formula & symmetry & functional & result \\
\hline
hexagonal MoNiGe & P$\bar{6}$m2, no. 187 & PBEsol & θ$_D$ from the mean sound velocity 430.1 K \\
tetragonal SrAuIn$_2$Ge & I4mm, no. 107 & rVV10 & cell volume per atom 26.3 Å^3/atom \\